Calculated properties

HfO2 (hafnium oxide) (#29), Ta at the Hf position paired with Mg at the Hf position, charge 0, spin 1/2, about C1 symmetry, nucleus: O with 2 Hf at 1.99 to 2.08 Å and 1 Mg at 2.14 Å, 2.66 Å from the atom with the most spin
functional: DFT-HSE06
remark: this charge is never the stable one; the electron may be partly the host's own
principal component of A(¹⁷O) with the smallest absolute value: -0.08 MHz
¹⁷O HFC principal value A_ii (second largest in magnitude): 0.12 MHz
¹⁷O A-tensor eigenvalue of largest magnitude: -19.3 MHz
core-polarization contribution to the ¹⁷O isotropic hyperfine coupling constant: 5.18 MHz

alpha-Al2O3 (R-3c), Ga on Al's site next to a vacancy of Al, charge -2, spin 1/2, about C1 symmetry, nucleus: O with 4 Al at 1.86 to 2.04 Å, 2.48 Å from the atom with the most spin
functional: DFT-HSE06
principal component of A(¹⁷O) with the smallest absolute value: 2.15 MHz
¹⁷O HFC principal value A_ii (second largest in magnitude): 2.27 MHz
¹⁷O A-tensor eigenvalue of largest magnitude: -59.8 MHz
core-polarization contribution to the ¹⁷O isotropic hyperfine coupling constant: 17.1 MHz